Relaxed structures from a DFT study of these cases:
- a C vacancy with added 2 H near the interface of nitrided SiO2 on the polar faces of 4H-SiC
- a C vacancy near the interface of nitrided SiO2 on the polar faces of 4H-SiC

They can include metastable forms and reference structures, such as a clean host or a free molecule. Learned potentials proposed many of the starting structures, and made any amorphous part.

A periodic cell (C82H5N13O62Si122), relaxed in r2SCAN:
284
Lattice="11.0972 0 0 -0.4268 11.089 0 -0.4669 -0.38 26.8402" pbc="T T T"
C 7.983 0.694 0.537
C 2.024 2.052 0.707
C 6.339 6.507 0.749
C 3.285 7.279 0.685
C 0.206 7.94 0.677
C 10.127 2.933 0.789
N 5.004 1.37 0.913
C 1.214 5.05 0.852
N 8.371 8.776 0.875
N 5.404 9.557 0.855
N 2.448 10.242 0.93
N 10.54 10.963 0.887
N 7.093 3.601 0.964
N 4.194 4.275 0.962
N 9.246 5.816 0.996
Si 7.102 9.998 1.243
Si 1.574 0.316 1.348
Si 9.726 1.127 1.298
Si 6.679 1.896 1.343
Si 5.026 7.844 1.27
Si 1.992 8.542 1.319
Si 10.042 9.28 1.283
Si 4.138 10.75 1.348
Si 3.757 2.581 1.352
Si 0.763 3.326 1.416
Si 8.774 4.128 1.424
Si 5.84 4.769 1.43
Si 2.945 5.504 1.414
Si 8.046 7.067 1.397
Si -0.163 6.24 1.454
C 1.575 0.37 3.236
C 9.68 1.125 3.202
C 6.709 1.851 3.233
C 3.713 2.584 3.249
C 4.994 7.763 3.187
C 1.99 8.485 3.214
C 10.12 9.228 3.195
C 7.128 10.019 3.173
C 4.142 10.726 3.235
C 0.746 3.327 3.283
C 8.83 4.08 3.292
C 5.854 4.819 3.298
C 2.884 5.55 3.28
C -0.125 6.275 3.302
C 7.978 7.048 3.273
Si 3.711 8.997 3.844
Si 0.716 9.728 3.85
Si 8.836 10.478 3.835
Si 6.28 0.134 3.861
Si 3.286 0.863 3.875
Si 0.295 1.599 3.868
Si 8.406 2.345 3.881
Si 5.424 3.081 3.894
Si 2.454 3.819 3.907
Si 10.546 4.55 3.916
Si 7.555 5.319 3.918
Si 4.582 6.055 3.899
Si 1.587 6.766 3.882
Si 9.688 7.528 3.896
Si 6.698 8.289 3.853
C 3.71 8.996 5.749
C 0.72 9.723 5.741
C 8.836 10.471 5.744
C 6.286 0.135 5.76
C 3.289 0.867 5.769
C 0.293 1.603 5.756
C 8.413 2.343 5.776
C 5.431 3.086 5.787
C 2.45 3.823 5.795
C 10.55 4.553 5.798
C 7.557 5.315 5.801
C 4.578 6.057 5.79
C 1.581 6.758 5.759
C 9.686 7.524 5.785
C 6.693 8.276 5.766
Si 1.569 0.365 6.353
Si 9.69 1.101 6.386
Si 6.711 1.855 6.408
Si 3.727 2.59 6.412
Si 0.74 3.32 6.409
Si 8.835 4.074 6.403
Si 5.85 4.817 6.421
Si 2.873 5.555 6.411
Si -0.129 6.288 6.4
Si 7.976 7.042 6.415
Si 4.99 7.781 6.411
Si 1.995 8.475 6.351
Si 10.115 9.247 6.397
Si 7.13 9.993 6.398
Si 4.155 10.728 6.372
C 1.569 0.354 8.227
C 1.982 8.458 8.212
C 9.698 1.095 8.269
C 6.717 1.862 8.3
C 3.734 2.595 8.3
C 0.75 3.312 8.298
C 8.834 4.08 8.278
C 5.844 4.82 8.314
C 2.875 5.563 8.299
C -0.134 6.29 8.28
C 7.975 7.04 8.312
C 4.983 7.786 8.312
C 10.114 9.249 8.295
C 7.127 9.996 8.299
C 4.161 10.736 8.268
Si 2.432 10.187 8.714
Si -0.113 -0.122 8.932
Si 7.995 0.63 8.935
Si 5.015 1.375 8.94
Si 2.048 2.031 8.907
Si 10.102 2.828 8.87
Si 7.137 3.597 8.937
Si 1.164 5.077 8.894
Si 9.265 5.798 8.932
Si 6.26 6.551 8.947
Si 0.286 8.007 8.931
Si 8.406 8.768 8.938
Si 5.417 9.507 8.941
Si 4.137 4.329 8.954
Si 3.265 7.3 8.951
H 2.282 9.929 10.153
C 10.102 2.827 10.723
C -0.125 -0.124 10.84
C 8.004 0.647 10.838
C 5.083 1.461 10.841
C 2.075 1.926 10.782
C 7.163 3.635 10.835
C 1.166 5.075 10.758
C 9.263 5.802 10.836
C 6.242 6.569 10.847
C 0.224 7.986 10.849
C 8.39 8.776 10.837
C 4.125 4.355 10.867
C 3.211 7.393 10.874
C 5.408 9.524 10.854
Si 0.762 3.27 11.165
H 2.909 10.852 11.25
Si 9.728 1.139 11.447
Si 8.885 4.073 11.444
Si 7.972 7.047 11.444
Si 6.76 1.926 11.458
Si 3.709 2.599 11.481
Si 5.857 4.838 11.485
Si 2.82 5.594 11.499
Si -0.129 6.255 11.492
Si 4.946 7.795 11.503
Si 10.09 9.263 11.48
Si 7.133 10.016 11.469
Si 1.566 0.188 11.65
Si 1.808 8.618 11.595
Si 4.335 10.878 11.566
C 0.756 3.311 12.891
C 9.745 1.171 13.35
C 6.713 1.897 13.336
C 7.999 7.06 13.311
C 3.703 2.611 13.396
C 8.918 4.056 13.365
C 5.908 4.84 13.4
C 2.828 5.514 13.438
C 4.964 7.738 13.427
C 10.122 9.307 13.406
C 7.128 10.017 13.362
C 4.186 10.733 13.432
C -0.123 6.25 13.452
C 1.954 8.474 13.462
C 1.595 0.41 13.608
Si 0.374 1.843 13.942
Si 8.435 2.367 13.948
Si 2.227 3.742 13.903
Si -0.358 4.385 13.906
Si 7.668 5.332 13.933
Si 6.299 0.175 14.006
Si 5.44 3.137 14.008
Si 9.68 7.578 13.975
Si 6.702 8.269 13.982
Si 3.685 8.99 13.969
Si 8.825 10.556 13.966
Si 3.353 0.898 14.066
Si 4.554 5.973 14.063
Si 1.568 6.723 14.124
Si 0.716 9.736 14.152
C 0.743 3.328 15.213
H 6.712 8.26 15.464
O 8.438 2.207 15.591
O 7.948 5.445 15.551
O 3.486 8.945 15.596
O 8.587 10.747 15.605
N 6.351 0.435 15.741
O 3.676 0.987 15.687
O 4.555 5.691 15.706
N 9.509 7.761 15.691
N 5.403 3.121 15.77
N 1.629 6.772 15.903
N 0.728 9.413 15.893
Si 7.976 0.774 16.231
Si 5.1 1.487 16.332
H 0.724 3.319 16.302
Si 2.134 8.417 16.331
Si 8.987 6.304 16.448
Si 5.013 4.508 16.745
O 10.352 5.424 16.728
Si -0.633 8.752 16.748
Si 0.605 6.234 17.212
O 6.118 5.179 17.735
O 7.976 0.885 17.81
O 3.909 3.936 17.834
O 8.229 6.762 17.77
O 0.015 7.656 17.77
O 4.955 1.547 17.949
O 2.601 8.383 17.857
O 9.727 9.66 17.869
Si 6.878 6.352 18.541
O 1.161 5.632 18.636
O 5.967 7.684 18.695
O 0.3 0.621 18.82
Si 4.006 2.604 18.769
O 2.535 1.97 18.97
Si 10.014 10.46 19.239
Si 7.643 0.396 19.305
O 6.053 10.346 19.334
Si 2.484 8.836 19.388
O 2.091 10.404 19.389
Si 1.737 0.723 19.571
O 9.025 -0.217 19.838
Si 5.554 8.842 19.752
O 7.434 5.811 19.952
Si 0.686 6.364 20.045
O 3.967 8.777 20.018
O 10.144 6.218 20.136
O 1.449 7.819 20.126
O 7.407 1.743 20.162
O 4.622 2.845 20.235
O -0.367 9.79 20.57
Si 8.805 5.527 20.767
O 8.926 3.899 20.889
O 6.255 8.443 21.146
O 1.418 0.855 21.169
Si 7.919 2.714 21.365
O 1.193 5.625 21.401
Si 5.124 2.625 21.752
Si 0.215 10.664 21.832
O 6.548 3.383 21.934
O 5.422 1.074 22.145
O 8.57 6.156 22.227
O 7.587 10.431 22.176
O 8.66 1.836 22.513
Si 6.604 9.204 22.512
O 10.529 0.034 22.776
O 3.977 3.121 22.761
O 1.27 9.896 22.796
Si 8.977 0.325 23.009
Si 1.29 5.773 23.002
O 5.292 9.803 23.234
O 2.344 6.917 23.437
Si 5.273 0.235 23.522
Si 7.722 6.615 23.5
O 7.326 8.168 23.475
O 1.823 4.37 23.573
O 6.391 5.704 23.66
O -0.106 6.126 23.725
O 3.715 0.226 23.873
Si 3.181 3.658 24.048
Si 2.036 10.352 24.156
O 8.634 0.007 24.578
O 4.587 7.313 24.692
O 6.144 0.858 24.76
O 4.198 4.675 24.787
Si 5.294 5.857 24.826
O 8.628 6.528 24.816
Si 2.99 7.518 24.783
O 2.574 9.053 24.93
O 1.499 0.122 25.119
O 2.649 2.523 25.071
Si 10.12 6.044 25.087
O -0.058 2.151 25.198
O 8.263 2.364 25.343
O 9.979 4.461 25.449
Si 7.599 0.859 25.506
Si 1.418 1.644 25.674
Si 9.73 2.904 25.811
O 2.522 6.691 26.109
O -0.287 7.137 26.108
O 6.134 5.857 26.201
H 0.792 4.676 26.602

A periodic cell (C82H5N13O62Si122, charge +1, net moment 1 μB), relaxed in r2SCAN:
284
Lattice="11.0972 0 0 -0.4268 11.089 0 -0.4669 -0.38 26.8402" pbc="T T T"
C 7.981 0.694 0.54
C 2.022 2.051 0.709
C 6.338 6.505 0.749
C 3.282 7.279 0.686
C 0.204 7.939 0.678
C 10.125 2.932 0.792
N 5.002 1.368 0.918
C 1.212 5.048 0.856
N 8.369 8.776 0.881
N 5.402 9.557 0.86
N 2.446 10.241 0.935
N 10.539 10.962 0.892
N 7.091 3.598 0.968
N 4.191 4.274 0.966
N 9.243 5.814 1.001
Si 7.1 9.999 1.242
Si 1.572 0.316 1.347
Si 9.724 1.127 1.298
Si 6.677 1.894 1.342
Si 5.025 7.843 1.266
Si 1.989 8.541 1.319
Si 10.041 9.279 1.283
Si 4.136 10.749 1.347
Si 3.754 2.579 1.35
Si 0.76 3.323 1.416
Si 8.772 4.126 1.423
Si 5.839 4.767 1.427
Si 2.943 5.503 1.412
Si 8.044 7.066 1.395
Si -0.165 6.239 1.452
C 1.574 0.368 3.241
C 9.679 1.124 3.208
C 6.706 1.848 3.238
C 4.992 7.762 3.188
C 1.988 8.484 3.219
C 10.119 9.228 3.201
C 7.126 10.018 3.178
C 4.14 10.724 3.24
C 3.711 2.582 3.252
C 0.742 3.324 3.287
C 8.826 4.077 3.295
C 5.852 4.818 3.299
C 2.881 5.549 3.283
C -0.127 6.274 3.306
C 7.976 7.047 3.275
Si 6.696 8.288 3.849
Si 3.708 8.994 3.842
Si 8.833 10.477 3.835
Si 6.276 0.131 3.862
Si 3.284 0.86 3.874
Si 0.295 1.595 3.871
Si 8.404 2.343 3.881
Si 5.423 3.08 3.891
Si 2.451 3.816 3.902
Si 10.543 4.548 3.912
Si 7.553 5.318 3.914
Si 4.58 6.053 3.893
Si 1.585 6.766 3.88
Si 9.686 7.528 3.894
Si 0.715 9.728 3.852
C 6.279 0.131 5.769
C 3.287 0.864 5.776
C 0.295 1.597 5.77
C 8.411 2.34 5.782
C 5.429 3.084 5.789
C 2.446 3.819 5.793
C 10.545 4.552 5.797
C 7.555 5.315 5.802
C 4.576 6.055 5.79
C 1.579 6.758 5.765
C 9.685 7.526 5.788
C 6.691 8.274 5.767
C 3.707 8.992 5.754
C 0.72 9.723 5.754
C 8.832 10.47 5.752
Si 1.575 0.36 6.364
Si 9.688 1.099 6.387
Si 6.707 1.852 6.407
Si 3.725 2.589 6.404
Si 0.735 3.321 6.401
Si 8.83 4.073 6.399
Si 5.849 4.817 6.414
Si 2.871 5.549 6.399
Si -0.133 6.286 6.392
Si 7.974 7.042 6.409
Si 4.99 7.777 6.404
Si 1.996 8.475 6.354
Si 10.112 9.248 6.396
Si 7.125 9.99 6.397
Si 4.146 10.722 6.372
C 1.985 8.452 8.229
C 1.584 0.351 8.263
C 9.696 1.094 8.28
C 6.709 1.858 8.307
C 3.731 2.594 8.298
C 0.74 3.317 8.294
C 8.827 4.08 8.279
C 5.844 4.82 8.312
C 2.872 5.55 8.289
C -0.14 6.289 8.277
C 7.975 7.042 8.312
C 4.984 7.78 8.31
C 10.114 9.254 8.304
C 7.12 9.993 8.306
C 4.148 10.727 8.283
Si 2.432 10.168 8.758
Si -0.105 -0.117 8.931
Si 7.99 0.627 8.933
Si 5.003 1.369 8.932
Si 2.04 2.058 8.894
Si 10.094 2.831 8.867
Si 7.131 3.594 8.934
Si 4.141 4.325 8.945
Si 1.159 5.082 8.884
Si 9.26 5.798 8.927
Si 6.264 6.549 8.942
Si 3.274 7.272 8.929
Si 0.279 8.002 8.918
Si 8.404 8.771 8.936
Si 5.409 9.5 8.938
H 2.309 9.792 10.243
C 10.091 2.838 10.724
C 8.002 0.644 10.841
C 5.035 1.434 10.841
C 2.06 2.047 10.773
C 7.145 3.625 10.835
C 1.159 5.103 10.754
C 9.256 5.805 10.836
C 6.255 6.573 10.844
C 0.23 7.994 10.841
C 8.395 8.794 10.839
C -0.062 -0.108 10.855
C 4.14 4.352 10.863
C 3.249 7.306 10.854
C 5.357 9.525 10.858
Si 0.73 3.336 11.169
Si 8.867 4.076 11.448
Si 7.977 7.058 11.445
Si 9.724 1.155 11.457
Si 6.74 1.915 11.461
Si 3.714 2.632 11.487
Si 5.862 4.845 11.488
Si 2.829 5.554 11.498
Si -0.142 6.26 11.494
Si 4.957 7.776 11.506
Si 1.881 8.41 11.539
Si 10.107 9.279 11.491
Si 7.114 10.022 11.476
H 2.678 10.914 11.458
Si 4.27 10.874 11.576
Si 1.538 0.476 11.663
C 0.737 3.334 12.897
C 6.698 1.902 13.334
C 7.995 7.072 13.31
C 9.734 1.183 13.354
C 3.694 2.628 13.398
C 8.905 4.065 13.369
C 5.903 4.85 13.402
C 2.822 5.521 13.436
C 4.96 7.74 13.423
C 1.96 8.499 13.401
C 10.114 9.322 13.399
C 7.113 10.024 13.363
C 4.165 10.743 13.428
C -0.13 6.266 13.451
C 1.589 0.442 13.588
Si 2.214 3.756 13.912
Si -0.375 4.404 13.918
Si 7.662 5.346 13.94
Si 6.288 0.185 14.008
Si 0.347 1.872 13.959
Si 8.418 2.378 13.953
Si 5.435 3.15 14.018
Si 9.671 7.593 13.977
Si 6.697 8.274 13.987
Si 3.686 8.996 13.954
Si 8.811 10.565 13.969
Si 3.349 0.921 14.077
Si 4.55 5.977 14.071
Si 1.562 6.733 14.117
Si 0.708 9.749 14.116
C 0.734 3.341 15.224
H 6.699 8.265 15.467
O 8.421 2.211 15.591
O 7.948 5.465 15.552
O 3.472 8.956 15.571
O 8.572 10.755 15.602
N 6.333 0.44 15.738
O 3.662 1.001 15.691
O 4.545 5.696 15.707
N 9.499 7.787 15.685
N 5.396 3.13 15.774
N 1.631 6.796 15.887
N 0.73 9.43 15.85
Si 7.959 0.779 16.238
Si 5.09 1.499 16.343
H 0.717 3.323 16.312
Si 2.129 8.439 16.329
Si 8.983 6.329 16.452
O 10.355 5.452 16.709
Si -0.633 8.782 16.731
Si 5.013 4.52 16.757
Si 0.606 6.257 17.207
O 6.126 5.196 17.726
O 0.026 7.689 17.745
O 7.956 0.892 17.812
O 3.913 3.947 17.842
O 8.229 6.786 17.772
O 2.6 8.421 17.848
O 9.744 9.697 17.85
O 4.946 1.556 17.954
Si 6.88 6.366 18.548
O 1.16 5.655 18.623
O 5.965 7.695 18.698
O 0.302 0.646 18.826
Si 4.006 2.617 18.786
O 2.534 1.991 18.983
Si 10.019 10.48 19.239
Si 7.637 0.402 19.316
O 6.046 10.354 19.339
Si 2.481 8.856 19.389
O 2.092 10.425 19.39
Si 1.736 0.742 19.584
O 9.023 -0.219 19.827
Si 5.551 8.85 19.759
O 7.44 5.814 19.949
Si 0.688 6.375 20.047
O 3.962 8.783 20.015
O 10.146 6.224 20.128
O 1.444 7.832 20.111
O 7.413 1.752 20.166
O 4.634 2.856 20.242
O -0.363 9.803 20.563
Si 8.81 5.532 20.77
O 8.932 3.906 20.892
O 1.416 0.865 21.181
O 6.251 8.447 21.151
Si 7.927 2.721 21.373
O 1.199 5.638 21.398
Si 5.133 2.631 21.763
Si 0.215 10.668 21.837
O 6.556 3.39 21.942
O 5.429 1.079 22.149
O 8.572 6.167 22.226
O 7.584 10.44 22.172
O 8.669 1.841 22.517
Si 6.604 9.211 22.516
O 10.527 0.028 22.78
O 3.983 3.124 22.768
O 1.271 9.897 22.795
Si 8.976 0.327 23.011
Si 1.295 5.777 23.003
O 5.292 9.807 23.239
O 2.35 6.92 23.44
Si 5.272 0.238 23.525
Si 7.723 6.623 23.5
O 7.332 8.177 23.477
O 1.826 4.372 23.567
O 6.39 5.715 23.659
O -0.102 6.128 23.726
O 3.713 0.23 23.871
Si 3.182 3.663 24.051
Si 2.037 10.353 24.156
O 8.63 0.008 24.579
O 4.589 7.319 24.711
O 6.138 0.861 24.768
O 4.197 4.681 24.793
Si 5.296 5.861 24.828
O 8.629 6.53 24.816
Si 2.991 7.522 24.787
O 2.574 9.057 24.934
O 1.499 0.123 25.121
O 2.647 2.53 25.077
Si 10.121 6.046 25.085
O -0.06 2.152 25.201
O 8.26 2.366 25.347
Si 7.596 0.861 25.505
O 9.98 4.463 25.455
Si 1.418 1.646 25.672
Si 9.729 2.906 25.81
O 2.515 6.695 26.112
O -0.289 7.137 26.112
O 6.139 5.852 26.203
H 0.788 4.672 26.606

A periodic cell (C82H5N13O62Si122, charge +2), relaxed in r2SCAN:
284
Lattice="11.0972 0 0 -0.4268 11.089 0 -0.4669 -0.38 26.8402" pbc="T T T"
C 7.98 0.687 0.543
C 2.02 2.043 0.711
C 6.337 6.497 0.748
C 3.279 7.272 0.684
C 0.201 7.932 0.677
C 10.123 2.924 0.793
N 5 1.359 0.923
C 1.209 5.04 0.859
N 8.366 8.77 0.886
N 5.399 9.551 0.864
N 2.443 10.233 0.941
N 10.536 10.955 0.897
N 7.088 3.588 0.974
N 4.188 4.264 0.969
N 9.24 5.805 1.006
Si 7.097 9.993 1.24
Si 1.569 0.309 1.344
Si 9.722 1.121 1.297
Si 6.675 1.883 1.342
Si 3.751 2.57 1.348
Si 5.022 7.834 1.26
Si 1.986 8.533 1.316
Si 10.038 9.272 1.28
Si 4.133 10.741 1.346
Si 0.757 3.313 1.415
Si 8.769 4.116 1.421
Si 5.836 4.759 1.424
Si 2.94 5.495 1.409
Si -0.168 6.23 1.449
Si 8.041 7.058 1.393
C 1.571 0.36 3.246
C 9.677 1.115 3.214
C 6.702 1.838 3.245
C 4.988 7.753 3.189
C 1.984 8.476 3.222
C 10.115 9.221 3.205
C 7.121 10.011 3.185
C 4.135 10.715 3.245
C 3.708 2.572 3.256
C 0.739 3.313 3.291
C 8.823 4.068 3.298
C 5.849 4.809 3.3
C 2.878 5.54 3.284
C -0.131 6.265 3.307
C 7.973 7.039 3.277
Si 6.693 8.28 3.845
Si 3.705 8.985 3.837
Si 0.711 9.72 3.849
Si 8.829 10.469 3.834
Si 6.269 0.122 3.865
Si 3.28 0.851 3.873
Si 0.292 1.585 3.872
Si 8.4 2.333 3.882
Si 5.42 3.071 3.889
Si 2.448 3.807 3.897
Si 10.539 4.539 3.908
Si 7.55 5.31 3.911
Si 4.577 6.044 3.888
Si 1.581 6.757 3.875
Si 9.682 7.52 3.889
C 6.266 0.12 5.787
C 3.283 0.855 5.784
C 0.293 1.585 5.782
C 8.405 2.33 5.789
C 5.426 3.076 5.792
C 2.442 3.808 5.793
C 10.54 4.542 5.797
C 7.552 5.307 5.803
C 4.574 6.046 5.789
C 1.575 6.748 5.767
C 9.682 7.519 5.789
C 6.688 8.267 5.768
C 3.703 8.981 5.759
C 0.717 9.714 5.761
C 8.825 10.463 5.757
Si 1.992 8.464 6.342
Si 1.574 0.349 6.364
Si 9.682 1.09 6.39
Si 6.7 1.844 6.409
Si 3.723 2.583 6.4
Si 0.731 3.314 6.396
Si 8.825 4.064 6.396
Si 5.847 4.809 6.409
Si 2.87 5.536 6.388
Si -0.139 6.276 6.383
Si 7.972 7.034 6.404
Si 4.99 7.766 6.397
Si 10.105 9.241 6.392
Si 7.119 9.981 6.398
Si 4.131 10.708 6.375
C 1.981 8.432 8.236
C 1.587 0.339 8.294
C 9.692 1.088 8.289
C 6.699 1.847 8.316
C 3.729 2.586 8.3
C 0.735 3.311 8.293
C 8.822 4.072 8.281
C 5.844 4.813 8.312
C 2.871 5.533 8.281
C -0.146 6.278 8.273
C 7.975 7.038 8.312
C 4.986 7.769 8.309
C 10.11 9.251 8.308
C 7.112 9.986 8.313
C 4.121 10.707 8.329
Si 2.404 10.133 8.743
Si -0.113 -0.12 8.938
Si 7.985 0.621 8.936
Si 4.992 1.362 8.938
Si 2.038 2.067 8.892
Si 10.09 2.828 8.867
Si 7.127 3.586 8.933
Si 4.145 4.317 8.939
Si 1.157 5.076 8.876
Si 9.255 5.791 8.921
Si 6.269 6.54 8.938
Si 3.286 7.242 8.908
Si 0.264 7.987 8.902
Si 8.4 8.766 8.935
Si 5.407 9.485 8.944
H 2.262 9.635 10.319
C 10.089 2.845 10.727
C 1.16 5.119 10.749
C 8.004 0.643 10.847
C 5.011 1.416 10.849
C 2.058 2.109 10.768
C 7.142 3.62 10.838
C 9.26 5.81 10.833
C 6.268 6.571 10.842
C 3.282 7.26 10.833
C 0.246 8.009 10.829
C 8.404 8.801 10.84
C -0.032 -0.096 10.867
C 4.154 4.348 10.86
C 5.347 9.519 10.866
Si 0.719 3.368 11.171
Si 7.984 7.063 11.447
H 3.01 -0.155 11.496
Si 9.724 1.167 11.466
Si 6.737 1.912 11.471
Si 3.718 2.647 11.496
Si 8.864 4.079 11.452
Si 5.87 4.846 11.492
Si 2.84 5.527 11.495
Si -0.144 6.262 11.491
Si 4.977 7.761 11.509
Si 1.925 8.311 11.472
Si 10.116 9.292 11.496
Si 7.121 10.024 11.485
Si 4.287 10.868 11.605
Si 1.526 0.595 11.672
C 0.732 3.353 12.901
C 6.696 1.912 13.338
C 7.997 7.082 13.309
C 1.978 8.563 13.307
C 9.733 1.197 13.361
C 3.694 2.644 13.403
C 8.905 4.078 13.374
C 5.906 4.859 13.404
C 2.825 5.533 13.427
C -0.129 6.285 13.44
C 4.965 7.745 13.419
C 10.114 9.337 13.393
C 7.112 10.032 13.369
C 4.162 10.761 13.431
C 1.587 0.473 13.583
Si 2.211 3.772 13.918
Si -0.378 4.423 13.926
Si 7.662 5.359 13.945
Si 3.696 9.009 13.931
Si 6.294 0.199 14.02
Si 0.337 1.896 13.971
Si 8.416 2.391 13.962
Si 5.437 3.162 14.029
Si 9.67 7.61 13.977
Si 6.7 8.281 13.993
Si 8.809 10.578 13.975
Si 3.348 0.943 14.089
Si 4.553 5.984 14.077
Si 1.562 6.747 14.092
Si 0.706 9.776 14.09
C 0.734 3.36 15.23
H 6.692 8.268 15.472
O 3.461 8.965 15.536
O 8.42 2.22 15.596
O 7.951 5.485 15.553
O 8.572 10.766 15.603
N 6.333 0.449 15.744
O 3.663 1.011 15.695
O 4.537 5.698 15.707
N 9.496 7.811 15.678
N 5.398 3.14 15.779
N 0.738 9.445 15.814
N 1.636 6.826 15.851
Si 7.96 0.788 16.251
H 0.72 3.341 16.318
Si 2.131 8.461 16.321
Si 5.092 1.51 16.356
Si 8.984 6.353 16.453
O 10.363 5.479 16.682
Si -0.628 8.81 16.716
Si 5.016 4.532 16.768
Si 0.614 6.278 17.188
O 6.136 5.216 17.716
O 0.048 7.716 17.715
O 7.957 0.9 17.82
O 8.235 6.809 17.772
O 2.616 8.438 17.829
O 9.77 9.729 17.836
O 3.92 3.958 17.85
O 4.947 1.566 17.961
O 1.167 5.672 18.598
Si 6.886 6.381 18.552
O 5.967 7.705 18.698
O 0.296 0.675 18.844
Si 4.011 2.628 18.801
O 2.538 2.005 18.991
Si 10.027 10.494 19.243
Si 7.639 0.404 19.327
O 6.041 10.365 19.338
Si 2.483 8.87 19.377
O 2.084 10.435 19.36
Si 1.738 0.754 19.592
O 9.02 -0.237 19.822
Si 5.551 8.861 19.762
O 7.45 5.816 19.942
Si 0.696 6.38 20.037
O 3.96 8.796 20.008
O 10.155 6.223 20.113
O 1.445 7.84 20.086
O 7.428 1.755 20.174
O 4.647 2.866 20.25
O -0.352 9.809 20.559
Si 8.819 5.535 20.768
O 8.942 3.911 20.896
O 1.436 0.859 21.191
O 6.251 8.455 21.151
Si 7.94 2.726 21.383
O 1.21 5.649 21.389
Si 5.145 2.633 21.772
Si 0.224 10.664 21.841
O 6.567 3.391 21.952
O 5.436 1.078 22.151
O 8.579 6.178 22.219
O 7.584 10.447 22.174
O 8.683 1.845 22.524
Si 6.607 9.215 22.518
O 10.532 0.024 22.779
O 3.993 3.119 22.776
O 1.274 9.887 22.799
Si 8.983 0.328 23.014
Si 1.303 5.777 22.996
O 5.293 9.805 23.242
O 2.358 6.918 23.44
Si 5.272 0.236 23.526
Si 7.727 6.626 23.496
O 7.337 8.181 23.477
O 1.833 4.369 23.556
O 6.393 5.719 23.657
O -0.095 6.123 23.722
O 3.713 0.229 23.871
Si 3.185 3.662 24.052
Si 2.041 10.348 24.159
O 8.635 0.008 24.582
O 4.593 7.317 24.727
O 6.137 0.857 24.773
O 4.199 4.681 24.797
Si 5.301 5.858 24.828
O 8.633 6.526 24.812
Si 2.994 7.519 24.79
O 2.578 9.054 24.942
O 1.502 0.119 25.125
O 2.644 2.533 25.082
Si 10.125 6.041 25.078
O -0.062 2.145 25.203
O 8.255 2.366 25.353
Si 7.596 0.859 25.503
O 9.982 4.461 25.459
Si 1.417 1.642 25.668
Si 9.727 2.903 25.807
O 2.51 6.689 26.113
O -0.289 7.13 26.113
O 6.145 5.84 26.205
H 0.783 4.661 26.608
